Calculated properties

With ωB97M-V//r2SCAN+rVV10, we obtain for the reaction Cu* + CNCH3(g) → Cu(CNCH3)* at a top Cu atom (originally bonded to 3 Cl) on CuCl(110) (1.60 nm² cell) (remark: not checked against measurements; the whole slab distorted, so it may not be the real surface) a ΔE_uptake of the ligand of -1.17 eV.

Calculations on the reaction ZnH* + F* + SiH4(g) → ZnH2* + SiH3F(g) at a top Zn atom (originally bonded to 5 F) on (110) surface of ZnF2 (surface unit cell of 1.65 nm²) with rev-vdW-DF2//r2SCAN+rVV10 (remark: not checked against measurements; a state may be metastable) yield a ΔE_uptake of the ligand of 0.14 eV.

With RPBE//r2SCAN+rVV10, we obtain for the reaction Zr(C2H5)* + F* + C2H6(g) → Zr(C2H5)2* + HF(g) at the added Zr atom (originally bonded to 6 F) on β-ZrF4(100) plus one ZrF4 formula unit (surface unit cell of 1.54 nm²) (remark: not checked against measurements) a ΔE_uptake of the ligand of 2.63 eV.

Calculations on the reaction Y* + F* + Hhfac(g) → Y(hfac)* + HF(g) at a top Y atom (originally bonded to 8 F) on YF3(010) (1.66 nm² cell) with HSE06-D3(BJ)//r2SCAN+rVV10 (remark: not checked against measurements) yield a ΔE_uptake of the ligand of -0.22 eV.

Calculations on the reaction Ga(OCH3)2* + F* + CH3OH(g) → Ga(OCH3)3* + HF(g) at a top Ga atom (originally bonded to 3 F and 2 O) on surface-fluorinated β-Ga2O3(010), 11.6 F nm⁻² (surface unit cell of 1.37 nm²) with RPBE//r2SCAN+rVV10 (remark: not checked against measurements; a state may be metastable; the surface is metastable, as it has a lower form) yield a ΔE_uptake of the ligand of 0.65 eV.

Calculations on the reaction Sc* + F* + Zn(C2H5)2(g) → Sc(C2H5)* + ZnF(C2H5)(g) at a top Sc atom (originally bonded to 5 F) on fivefold site of ScF3(100) (surface unit cell of 1.62 nm²) with r2SCAN+rVV10 (remark: not checked against measurements) yield a ΔE_uptake of the ligand of 1.64 eV.

Calculations on the reaction MgCl2(NH3)* + NH3(g) → MgCl2(NH3)2* at a top Mg atom (originally bonded to 5 O) on bare MgO(100) (1.41 nm² cell) with RPBE//r2SCAN+rVV10 (remark: not checked against measurements; a state may be metastable) yield a ΔE_uptake of the ligand of -0.20 eV.

With RPBE//r2SCAN+rVV10, we obtain for the reaction Ni* + en(g) → Ni(en)* (en = ethylenediamine) at a top Ni atom (originally bonded to 5 Cl) on (10-14) surface of NiCl2 (surface unit cell of 1.44 nm²) (remark: not checked against measurements) a ΔE_uptake of the ligand of -0.98 eV.